Calculated properties

[PET-OMat-S (machine-learned potential)] SnSi2O6 (C2, monoclinic), In_Sn, site fraction 1/4: substitutional energy = 1.6 eV
[AM05] In2AlGaP2As2 (Fmm2, orthorhombic), Sn_Al, site fraction 1/4 (remark: doubtful: it includes the strain energy of another functional's geometry): substitutional energy = 1.5 eV
[SevenNet-l3i5 (machine-learned potential)] MgZnO2 (R-3m, rhombohedral), N_O, site fraction 1/14: substitutional energy = 4.4 eV
[PBE] CaPbTi2O6 (P4mm, tetragonal), In_Pb, site fraction 1/4: substitutional energy = 1.1 eV
[rSCAN] Ti2HfCN2 (P-3m1, trigonal), Bi_Ti, site fraction 1/8 (remark: doubtful: it includes the strain energy of another functional's geometry): substitutional energy = 8.5 eV
[PET-OMat-S (machine-learned potential)] rock-salt TiC (Fm-3m), Hf substituting for Ti, 1 in 16: substitutional energy = 0.1 eV
[PBE] NbMoS4 (P-6m2, hexagonal), As_S (next to 3 Nb), site fraction 1/16 (remark: doubtful: it includes the strain energy of another functional's geometry): substitutional energy = 2.1 eV
[LDA] ScAlN2 (R-3m, rhombohedral), Si_Al, site fraction 1/8 (remark: doubtful: it includes the strain energy of another functional's geometry): substitutional energy = 1.2 eV
[LDA] SnBiSbTe4 (R3m, rhombohedral), Zr_Bi, site fraction 1/4 (remark: doubtful: it includes the strain energy of another functional's geometry): substitutional energy = -1.1 eV
[MACE-MPA-0 (machine-learned potential)] Si4CGe3 (P1, triclinic), B_C, site fraction 1/4: substitutional energy = -0.4 eV
[PBE] B2PN (P-4m2, tetragonal), Se_P, site fraction 1/8: substitutional energy = 2.7 eV
[r2SCAN] Cd2Sn2AsP3 (C2, monoclinic), Zn_Cd, site fraction 1/8: substitutional energy = -0.2 eV
[PBEsol] Ge5Si9 (R3m), Sn substituting for Ge (site 4 of 5), 1 in 15: substitutional energy = 0.5 eV
[PBEsol] alpha-lithium gallate, F_O, site fraction 1/14: substitutional energy = 1.7 eV
[RPBE] Al3P2As (P1, triclinic), S_As (site 1 of 2), site fraction 1/4 (remark: doubtful: it includes the strain energy of another functional's geometry): substitutional energy = 0.1 eV
[PBEsol] GeCu2O4 (Fddd, orthorhombic), Li_Cu, site fraction 1/8 (remark: doubtful): substitutional energy = -2.7 eV
[WC] marcasite-type RuTe2 (Pnnm), Fe substituting for Ru, 1 in 8 (remark: doubtful: it includes the strain energy of another functional's geometry): substitutional energy = 0.6 eV
[SevenNet-l3i5 (machine-learned potential)] HZO (P-4m2, tetragonal), Bi_Zr, site fraction 1/4: substitutional energy = 7.4 eV
[PBE] Nb4Co4Sn3Pb (P-43m), As substituting for Sn, 1 in 6 (remark: doubtful: it includes the strain energy of another functional's geometry): substitutional energy = -0.2 eV
[r2SCAN] YAl2Ge2 (P-3m1, trigonal), Sb_Ge, site fraction 1/12: substitutional energy = 0.8 eV
[rev-vdW-DF2] SnGeSe4 (P2/m, monoclinic), As_Se (next to 2 Ge and 1 Sn), site fraction 1/16: substitutional energy = 0.6 eV
[PBE] wurtzite zinc sulfide (P63mc, hexagonal), Se_S, site fraction 1/18: substitutional energy = 0.3 eV
[PBEsol] Cd2HgS2Se (P3m1), In substituting for Hg, 1 in 4 (remark: doubtful: it includes the strain energy of another functional's geometry): substitutional energy = -0.3 eV
[SevenNet-l3i5 (machine-learned potential)] alpha-GeTe (R3m), Sb substituting for Ge, 1 in 16: substitutional energy = 0.1 eV